Formula, System, Method, Remark, "ΔV (electrostatic potential averaged over atomic sites, layer 2 − layer 1, counted from the bottom) [mV]", "ΔV (electrostatic potential averaged over atomic sites, layer 3 − layer 2, counted from the bottom) [mV]", "ΔV (electrostatic potential averaged over atomic sites, layer 4 − layer 3, counted from the bottom) [mV]"
4-layer stack of MoSi2N4 in AbBcBbA BcCaCcB CaAbAaC BcCaCcB stacking, "sites lettered from the bottom, anions in capitals", rev-vdW-DF2 with spin-orbit coupling, not checked against measurements, 137.0, 134.0, -133.8